{"compound": "product-side complex on the gas-phase ligand-exchange pathway from CoCl₂ + Al(CH₃)₃ to Co(CH₃)Cl + Al(CH₃)₂Cl", "system": "quartet", "method": "PBE0-D3(BJ)//ωB97X-D3(BJ)", "remark": "not checked against measurements", "enthalpy relative to the separated reactants at 298 K [kJ/mol]": -155.6}
{"compound": "reactant complex of the gas-phase ligand exchange Rh(C2H4)2(acac) + Al(CH3)3 → Rh(C2H4)2(CH3) + Al(acac)(CH3)2", "system": "singlet; acac: acetylacetonate", "method": "PBE0-D3(BJ)//ωB97X-D3(BJ)", "remark": "not checked against measurements", "enthalpy relative to the separated reactants at 298 K [kJ/mol]": -61.0}
{"compound": "product complex for the gas-phase abstraction reaction WF₆ + SiH₃ → WF₅ + SiH₃F", "system": "doublet", "method": "r2SCAN-D4//ωB97X-D3(BJ)", "remark": "not checked against measurements; strong spin-orbit coupling is left out", "enthalpy relative to the separated reactants at 298 K [kJ/mol]": -131.1}
{"compound": "product complex for the gas-phase abstraction reaction RhCl(PF₃)₂ + SiH₃ → Rh(PF₃)₂ + SiH₃Cl", "system": "doublet", "method": "r2SCAN-D4//ωB97X-D3(BJ)", "remark": "not checked against measurements", "enthalpy relative to the separated reactants at 298 K [kJ/mol]": -163.7}
{"compound": "reactant complex of the gas-phase reaction MoO2Br2 + cyclo[NHSiH2NHSiH2] → MoO2(cyclo[NSiH2NHSiH2])Br + HBr", "system": "singlet; second reactant: a molecular model of a silazane ring of two Si; surface modeled: silicon nitride", "method": "ωB97M-V//ωB97X-D3(BJ)", "remark": "not checked against measurements; a structure keeps a stray imaginary mode", "enthalpy relative to the separated reactants at 298 K [kJ/mol]": -56.0}
{"compound": "the product complex of the gas-phase ligand exchange RhCl(CO)2 + SiH2I2 → RhI(CO)2 + SiH2ClI", "system": "singlet", "method": "ωB97M-V//ωB97X-D3(BJ)", "remark": "not checked against measurements", "enthalpy relative to the separated reactants at 298 K [kJ/mol]": -137.5}
{"compound": "ligand-exchange intermediate for Ga(CH₃)₃(g) + AlCl₃(g) → Ga(CH₃)₂Cl(g) + Al(CH₃)Cl₂(g)", "system": "singlet, with both the old and the new bonds", "method": "PBE0-D3(BJ)//ωB97X-D3(BJ)", "remark": "not checked against measurements", "enthalpy relative to the separated reactants at 298 K [kJ/mol]": -105.3}
{"compound": "pre-reaction complex of the gas-phase protolysis NbF₅ + HN(CH₃)₂ → Nb(N(CH₃)₂)F₄ + HF", "system": "singlet", "method": "ωB97M-V//ωB97X-D3(BJ)", "remark": "not checked against measurements", "enthalpy relative to the separated reactants at 298 K [kJ/mol]": -136.2}
{"compound": "pre-reaction complex of the gas-phase oxidative addition Ru(CO)₃ + NH₃ → RuH(NH₂)(CO)₃", "system": "singlet", "method": "PBE0-D3(BJ)//ωB97X-D3(BJ)", "remark": "not checked against measurements", "enthalpy relative to the separated reactants at 298 K [kJ/mol]": -147.0}
{"compound": "ligand-exchange intermediate for SiF₄(g) + Al(CH₃)₂Cl(g) → SiClF₃(g) + Al(CH₃)₂F(g)", "system": "singlet, with both the old and the new bonds", "method": "PBE0-D3(BJ)//ωB97X-D3(BJ)", "remark": "not checked against measurements", "enthalpy relative to the separated reactants at 298 K [kJ/mol]": 10.4}
{"compound": "intermediate of the gas-phase oxygen transfer WO3 + CO → WO2 + CO2", "system": "singlet, with both the old and the new bonds", "method": "PBE0-D3(BJ)//ωB97X-D3(BJ)", "remark": "not checked against measurements", "enthalpy relative to the separated reactants at 298 K [kJ/mol]": -112.7}
{"compound": "post-reaction complex of the gas-phase protolysis Ir(CH₂CHCH₂)(CO)₃ + HI → IrI(CO)₃ + CH₃CHCH₂", "system": "singlet", "method": "r2SCAN-D4//ωB97X-D3(BJ)", "remark": "not checked against measurements", "enthalpy relative to the separated reactants at 298 K [kJ/mol]": -122.8}